First-principles data

r2SCAN+rVV10 run on ZnGaSbTe (Pmm2) finished: crystallographic density D_x = 5.64 g/cm³, formation energy with respect to competing phases = 18 meV atom⁻¹, cohesion energy = 2.86 eV per atom